Computed values

compound	system	theory	remark	result
formation of Al(C2H5)2* and C2H5* from Al(C2H5)3* on the Al/Sc-terminated (111) facet of Al3Sc already carrying 10.3 Sc adatoms per nm²	1.16 nm² cell	RPBE//rev-vdW-DF2	the surface itself rearranges; the saddle has no imaginary mode on a rigid slab; the program warned about an electronic state	activation energy from the adsorbed reactant 0.41 eV
CCCCC* dissociation into CCCC* and C* on Ru(10-15)	-	RPBE//rev-vdW-DF2	-	activation energy from the adsorbed reactant 1.09 eV
reaction Si2* → 2 Si* on Si-terminated tetragonal MoSi2(112)	-	RPBE//rev-vdW-DF2	the surface itself rearranges; the saddle has no imaginary mode on a rigid slab	activation energy from the adsorbed reactant 0.21 eV
CHCHCH(ads) → C2H2(ads) + CH(ads) on IrSi(011) with Si termination, axes b < a < c	-	RPBE//rev-vdW-DF2	-	activation energy from the adsorbed reactant 2.03 eV
CH4(ads) → CH3(ads) + H(ads) on Mo(110) with a preadsorbed CH3 density of 7.1 nm⁻²	1.12 nm² cell	rev-vdW-DF2	this method missed its lab check on clean surfaces' barriers; the layer rearranges into a higher form than its reference, and a lower one may exist	activation energy from the adsorbed reactant 1.15 eV; reverse barrier height, Eb,rev, from products at infinite separation on the surface 1.07 eV; transition-state energy relative to the gas-phase reactant 1.05 eV; transition-state energy relative to that on the clean surface, both referenced to the gas phase 0.48 eV
CH3CHC* dissociation to CH2CHC* and H* on the Mo/N termination of β-Mo2N(001)	-	rev-vdW-DF2	this method missed its lab check	activation energy from the adsorbed reactant 0.74 eV
reaction Rh(acac)3* → Rh(CH3C(O)CHC(CH2)O)(acac)2* + H* on Rh(111) precovered with 10.2 Si per nm²	1.57 nm² cell, acac: acetylacetonate	r²SCAN+rVV10//rev-vdW-DF2	the same calculation in rev-vdW-DF2 missed its lab check on clean surfaces' barriers; the barrier may be too high, as the path starts above the reactants' lowest state; the surface itself rearranges; the slab's lower magnetic state isn't used	activation energy from the adsorbed reactant 0.84 eV; transition-state energy relative to the gas-phase reactant -1.79 eV; transition-state energy relative to that on the clean surface, both referenced to the gas phase 1.16 eV
reaction Ir(EtCp)(cod)* → Ir(cod)* + (EtCp)* on Ir(111) precovered with 1.2 (EtCp) per nm²	1.61 nm² cell, cod: 1,5-cyclooctadiene	r²SCAN+rVV10//rev-vdW-DF2	the same calculation in rev-vdW-DF2 missed its lab check on clean surfaces' barriers; the barrier may be too high, as the path starts above the reactants' lowest state; the saddle is mainly another motion than the bond's breaking	activation energy from the adsorbed reactant 1.32 eV
the reaction HCO* → CH* + O* on W(110)	-	r²SCAN+rVV10//rev-vdW-DF2	the same calculation in rev-vdW-DF2 missed its lab check	activation energy from the adsorbed reactant 0.19 eV
reaction NbH2(Cp)* → NbH(Cp)* + H* on Si-terminated NbSi2(10-12)	-	optB88-vdW//rev-vdW-DF2	the same calculation in rev-vdW-DF2 missed its lab check; the surface itself rearranges	activation energy from the adsorbed reactant 0.28 eV
SiHOC(CF3)(CHC(CF3)(O))_ad → hfac_ad + SiH_ad at the copper (111) surface	hfac: hexafluoroacetylacetonate	RPBE//rev-vdW-DF2	the top lies below the separated reactants or products	activation energy from the adsorbed reactant -0.23 eV
SiClCH3* ⟶ CH3* + SiCl* dissociation on the mixed Ru/Si-terminated (110) facet of RuSi (CsCl type)	-	optB88-vdW//rev-vdW-DF2	the same calculation in rev-vdW-DF2 missed its lab check	activation energy from the adsorbed reactant 1.18 eV
the reaction CH3C(CH2)CH2* → CH3C(CH)CH2* + H* on N-terminated ε-TaN(10-11)	-	RPBE//rev-vdW-DF2	-	activation energy from the adsorbed reactant 0.71 eV
the reaction CH3CH* → CH2CH* + H* on Al-terminated RuAl(100)	-	optB88-vdW//rev-vdW-DF2	the same calculation in rev-vdW-DF2 missed its lab check	activation energy from the adsorbed reactant 0.87 eV
the reaction Zn(C2H5)* → Zn* + C2H5* on Ni(111)	-	rev-vdW-DF2	this method missed its lab check	activation energy from the adsorbed reactant 0.73 eV
dissociation of adsorbed SiH3F into SiH3* and F* on Si-terminated NiSi2(111)	-	optB88-vdW//rev-vdW-DF2	the same calculation in rev-vdW-DF2 missed its lab check	activation energy from the adsorbed reactant 0.95 eV; transition-state energy relative to the gas-phase reactant 0.66 eV
splitting of chemisorbed SiIN(CH3)2 into adsorbed SiN(CH3)2 and an iodine adatom on Si-terminated C54-type TiSi2(111)	-	RPBE//rev-vdW-DF2	-	activation energy from the adsorbed reactant 0.25 eV
CHOH(ads) → HCO(ads) + H(ads) on Ni-terminated δ-Ni2Si(100) (axes b < a < c)	-	RPBE//rev-vdW-DF2	-	activation energy from the adsorbed reactant 0.49 eV
the reaction CH3CHCH* → CH3CCH* + H* on Al/Ir-terminated IrAl(110)	-	rev-vdW-DF2	this method missed its lab check	activation energy from the adsorbed reactant 0.49 eV
SiH2N(CH3)2* → N(CH3)2* + SiH2* reaction on silicon-terminated MnP-type RhSi(011) (axes b < a < c)	-	RPBE//rev-vdW-DF2	-	activation energy from the adsorbed reactant 0.51 eV
surface reaction SiHF_ads → SiF_ads + H_ads on Ti5Si3(0001), Si/Ti termination	-	r²SCAN+rVV10//rev-vdW-DF2	the same calculation in rev-vdW-DF2 missed its lab check; run without spin, with rev-vdW-DF2's change with spin added; the program warned about an electronic state; the barrier may be too low, as DFT didn't follow the whole path	activation energy from the adsorbed reactant 0.81 eV
H–I bond scission in HI* to give H* and I* on Al-terminated γ-TiAl(110)	-	rev-vdW-DF2	this method missed its lab check; the path may rise further; only an estimate, as no saddle converged	activation energy from the adsorbed reactant 0.08 eV; transition-state energy relative to the gas-phase reactant -0.22 eV
the reaction PH* → H* + P* on Al/Ni-terminated NiAl(110)	-	optB88-vdW//rev-vdW-DF2	the same calculation in rev-vdW-DF2 missed its lab check	activation energy from the adsorbed reactant 0.36 eV
reaction W((CH3)3CN)2(N(CH3)2)2* → W(CH3C(CH2)(CH3)N)((CH3)3CN)(N(CH3)2)2* + H* on Si-terminated tetragonal WSi2(112)	-	optB88-vdW//rev-vdW-DF2	the same calculation in rev-vdW-DF2 missed its lab check	activation energy from the adsorbed reactant 1.77 eV; transition-state energy relative to the gas-phase reactant -1.15 eV
Mo–ring bond cleavage on Si-terminated Mo3Si(110) (Mo(cyclo[CCHCHCHCHCH])(C6H6)* → Mo(C6H6)* + cyclo[CCHCHCHCHCH]*)	-	r²SCAN+rVV10//rev-vdW-DF2	the same calculation in rev-vdW-DF2 missed its lab check	activation energy from the adsorbed reactant 0.37 eV
elementary step cyclo[C(CH2CH3)CH2CH2CH2CH]* → cyclo[C(CH2CH3)CH2CH2CHCH]* + H* on the Co(0001) surface	-	rev-vdW-DF2	this method missed its lab check	activation energy from the adsorbed reactant 0.36 eV; transition-state energy relative to the gas-phase reactant -0.76 eV
the reaction CHCHCH* → C2H2* + CH* on N/Ti-terminated TiN(100)	-	RPBE//rev-vdW-DF2	-	activation energy from the adsorbed reactant 2.27 eV
reaction HI* → H* + I* on Sc/Si-terminated ScSi(010) (axes c < a < b)	-	RPBE//rev-vdW-DF2	the saddle is mainly another motion than the bond's breaking	activation energy from the adsorbed reactant 0.14 eV; transition-state energy relative to the gas-phase reactant -0.09 eV
surface reaction CH2NH2_ads → CHNH2_ads + H_ads on CoSi2(110), Co/Si termination	-	RPBE//rev-vdW-DF2	-	activation energy from the adsorbed reactant 1.21 eV
dissociation of adsorbed OSiO into SiO* and O* on Si-terminated TaSi2(10-12)	-	RPBE//rev-vdW-DF2	-	activation energy from the adsorbed reactant 0.48 eV
the reaction CH3NH2* → CH2NH2* + H* on Ni/Si-terminated NiSi(010) (axes b < a < c)	-	rev-vdW-DF2	this method missed its lab check	activation energy from the adsorbed reactant 1.37 eV; transition-state energy relative to the gas-phase reactant -0.06 eV
H2O* -> OH* + H* on PtSi(011) with Si termination, in the b < a < c setting	-	optB88-vdW//rev-vdW-DF2	the same calculation in rev-vdW-DF2 missed its lab check	activation energy from the adsorbed reactant 0.32 eV; transition-state energy relative to the gas-phase reactant -0.19 eV